First-principles data

At the HISS level, interstitial hydrogen near the interface of a pseudomorphic Si0.75Ge0.25 layer on Si(001) (4.1 Å deep in the Si from interface 1, bonds to 2 Si at charge +1 vs. 1 Si at charge -1) (remark: one site in one model; its depth differs with its charge; the same calculation in HSE06 missed its lab check) shows a transition level above valence band of Si0.75Ge0.25 (+1/-1) of 0.77 eV. At the HISS level, a Ge dangling bond (backed by two Si and one Ge) near the interface of SiO2 on relaxed Si0.75Ge0.25(001) (0.9 Å into the Si0.75Ge0.25 from interface 1) (remark: one site in one model; the same calculation in HSE06 failed its lab check on Si and SiC) shows a transition level above valence band of Si0.75Ge0.25 (0/-1) of 0.79 eV. According to HISS, an O vacancy with added H near the interface of HfO2/SiO2 on Si0.75Ge0.25(001) strained to Si (in amorphous SiO2, 0.1 Å from interface 1, where SiO2 meets the top (001) surface of Si0.75Ge0.25) (remark: one site in one model; the same calculation in HSE06 missed its lab check) has a transition level above valence band of Si0.75Ge0.25 (+1/-1) of 0.82 eV.